First-principles data

We ran DFT-LDA on Rb2Sc2Bi2S (rubidium scandium bismuth sulfide) in I4/mmm, tetragonal and found that its density of electronic states g(E) within roughly 0.2 eV on either side of the Fermi level is 0.271 states/eV per atom.

We ran r2SCAN+rVV10 on intermetallic Pt2NiTi3 in R3m, rhombohedral and found that its density of electronic states g(E) within roughly 0.2 eV on either side of the Fermi level is 1.010 states/eV per atom.